With DD-RSH-CAM, we obtain for an antimony vacancy in ZnAlSbTe (R3m) (remark: further charges may be stable) a transition level above valence band (+3/+1) of 0.37 eV, a transition level below conduction band (+3/+1) of 1.91 eV, a transition level above valence band (+1/-1) of 0.99 eV, a transition level below conduction band (+1/-1) of 1.29 eV, a transition level above valence band (-1/-3) of 1.65 eV and a transition level below conduction band (-1/-3) of 0.63 eV.
Calculations on a self-trapped electron in Ca2Mg(PO4)2·2H2O (P-1) with r²SCAN (remark: no self-trapped carrier was found) yield a trapping energy of 0.00 eV.
Calculations on the (110) surface of SnP4O11 (Cmce) (ending in O (out of PO2) over PO (out of PO2) and PO2) with r²SCAN yield a surface energy of 0.45 J/m2.
Calculations on AgSbCl6 (C2/m) with r2SCAN+rVV10 yield an exfoliation energy of 13.2 meV/Å², an exfoliation energy of 63 meV/atom and a layer ionisation energy of 6.97 eV.
With r²SCAN, we obtain for zinc-blende cadmium sulfide(100) (F-43m) (terminated by a half-occupied layer of Cd, with S beneath) an outer atoms move out from slab middle (Cd) of -1.17 Å.
Calculations on Hg on S's site in Mg3HgS4 (Pmn21) (site 2a at 0 0.84 0.11, in the growth that favours it most) with r2SCAN with HSE06 band edges (remark: further charges may be stable) yield a formation energy with Fermi level at valence band top (charge +2) of -0.69 eV, a formation energy with Fermi level at valence band top (charge +1) of 1.48 eV, a formation energy with Fermi level at valence band top (charge 0) of 3.17 eV, a formation energy with Fermi level at valence band top (charge -1) of 6.45 eV, a formation energy with Fermi level at valence band top (charge -2) of 9.31 eV and a formation energy with Fermi level at valence band top (charge -3) of 13.08 eV.
Calculations on migration of the cesium vacancy in Cs2MnVS4 (Fddd) (ion charge: 1, path: the easiest that leads in all three directions) with r2SCAN+rVV10 on a learned potential's paths yield a migration barrier in all three directions of 0.74 eV.
With HSE06, we obtain for Ba4Ti3O10(001) (I4/mmm) (BaO-terminated, with TiO2 beneath, from the bulk band edges) an ionization energy of 3.77 eV.
With r²SCAN, we obtain for a neutral niobium vacancy in columbite-type calcium metaniobate (Nb-rich chemical potentials) a unrelaxed formation energy of 18.88 eV and a change of net moment of 1 μB.
With HSE06, we obtain for MnPtF6(01-12) (R-3) (F-terminated, with 2 F beneath, from the bulk band edges) an ionization energy of 9.01 eV.
Calculations on La5Ru3Al2(100) (I2_13) (terminated by a half-occupied layer of La2Ru2, with La beneath) with r²SCAN yield a work function of 2.74 eV.
Calculations on a neutral V vacancy in 1T-VSe2 (P-3m1) (V-rich) with r2SCAN+rVV10 yield a defect formation energy of 3.75 eV.
With r²SCAN, we obtain for zirconium interstitial migration in 3C-silicon carbide (q = +4) (remark: In r2SCAN a form with the displaced host atom further from the guest, or the host further rearranged, lies up to 0.5 eV below the lowest compact form; this method missed its lab check) a migration barrier (in all three dimensions) of 2.89 eV.
Calculations on GdPt4In(111) (F-43m) (In-terminated, with Pt beneath) with r²SCAN yield a work function of 4.46 eV.
Calculations on interstitial Mg in Mg3HgSe4 (Pmn21) (in the growth that favours it most) with r2SCAN+rVV10 with HSE06 band edges (remark: further charges may be stable) yield a formation energy with Fermi level at valence band top (charge +2) of -0.91 eV, a formation energy with Fermi level at valence band top (charge +1) of 0.34 eV and a formation energy with Fermi level at valence band top (charge 0) of 1.71 eV.
With r²SCAN, we obtain for vanadium diphosphide(100) (C2/m) (P-terminated, with P and V beneath) a surface energy of 1.76 J/m2.
With r²SCAN, we obtain for ScIr3Si7(10-11) (R-3c) (IrSi-terminated, with Sc beneath and, on the other side, Si-terminated, with Si, IrSi and Si beneath) a mean surface energy of 1.84 J/m² and a mean tensile surface stress averaged over directions of 1.6 N/m.
With r2SCAN with HSE06 band edges, we obtain for cerium at the strontium position in Sr3InRhO6 (R-3c) (under the most favorable growth conditions for the defect) (remark: further charges may be stable) a formation energy with Fermi level in mid gap of 1.76 eV.
With r²SCAN, we obtain for Hf2Ti3N4(10-13) (P-3m1) (Ti-terminated, with HfN2, Ti and HfN2 beneath) a tensile surface stress averaged over directions of 3.2 N/m.
Calculations on CH5ClNO3PZn (P2_1/c) with r2SCAN+rVV10 yield an exfoliation energy of 25.5 meV/Å², an exfoliation energy of 35 meV/atom, an exfoliation energy without relaxing the layer of 31.2 meV/Å² and a layer ionisation energy of 7.10 eV.
Calculations on a small hole polaron in BaTe2F10 (C2/c) with r2SCAN+rVV10 yield a trapping energy of 1.22 eV, a level above valence band of 3.49 eV, a distortion energy of 2.27 eV and a hopping barrier of 0.41 eV.
Calculations on oxygen at the arsenic position in CdSnAsP (I2_12_12_1) with HSE06 (remark: further charges may be stable) yield a transition level above valence band (+1/-1) of 0.67 eV and a transition level below conduction band (+1/-1) of 0.08 eV.
Calculations on indium at the gallium position neighboring a gallium vacancy in β-gallium oxide (C2/m) with HSE06 (remark: In_Ga–v_Ga can rearrange into a lower defect; another spin is within 0.1 eV) yield a net spin moment (charge 0) of 3 μB.
With r2SCAN+U, we obtain for the (001) surface of angelellite (Fe4O3(AsO4)2) (O-terminated, with Fe beneath, from the bulk band edges) an electron affinity of 4.60 eV.
With r²SCAN, we obtain for Zr8Co2IrCu(010) (C222) (terminated by a half-occupied layer of Zr, with 2 Zr beneath) a tensile surface stress averaged over directions of 0.7 N/m.
With r2SCAN+rVV10 with HSE06 band edges, we obtain for Sr vacancy in SrCaSe2 (P4/nmm) a unpaired electrons (charge -1) of 1 and a unpaired electrons (charge -2) of 0.00.
Calculations on a neutral barium vacancy in BaSb3 (C2/m) (Ba-rich chemical potentials) with r2SCAN+rVV10 yield a unrelaxed formation energy of 4.11 eV.
Calculations on B migration by the interstitial mechanism in AlAs (zinc-blende, charge +1) with RPA+ on HSE06's orbitals yield a migration barrier (in all three dimensions) of 0.43 eV.
With HSE06, we obtain for fluorine at the oxygen position neighboring magnesium at the hafnium position in hafnium oxide (Pca2_1) (remark: the host may rearrange around F_O–Mg_Hf(+1)) a transition level above valence band (+1/-1) of 1.01 eV and a transition level below conduction band (+1/-1) of 5.07 eV.
With r²SCAN, we obtain for a dilute Ag solute in C54 TiGe2 (Fddd) (remark: it replaces Ge) a heat of solution at saturation of 1.31 eV and a change of volume of 6.0 Å³ per solute atom.
Calculations on the (10-10) surface of BaSrGa2Si2 (P-3m1) (ending in half a plane of BaSr over GaSi) with r²SCAN yield a surface energy of 0.90 J/m2.
With r²SCAN, we obtain for YRh3Si2(101) (Imma) (terminated by a half-occupied layer of Rh, with 2 Si beneath) a work function of 4.52 eV.